Calculated properties

InGa4P4Sb in Imm2, orthorhombic, neutral Ga-on-P antisite (next to 4 Ga), simulation box of 30 atoms by r²SCAN+D4 (remark: doubtful: the moment doesn't fit the electron count, so bands are partly filled on this k-mesh) => net μ_spin per cell 0.794 μB, maximum local spin moment 0.084 μB